First-principles data

Q: What does HSE06 give for a defect pair of a Zn-on-Ga antisite and a H interstitial defect in InGaZnO4 (space group P2/m, monoclinic) (cation-ordered supercell, global-minimum configuration found per charge state) (remark: the supercell may bias an open shell's anisotropy; not checked against measurements)?
A: The lowest principal value of the elastic dipole (positive if it expands the crystal) (charge +1, Fermi level at the valence band top) is 6.8 eV, the middle principal value of the elastic dipole (positive if it expands the crystal) (charge +1, Fermi level at the valence band top) is 8.0 eV and the highest principal value of the elastic dipole (positive if it expands the crystal) (charge +1, Fermi level at the valence band top) is 14.0 eV.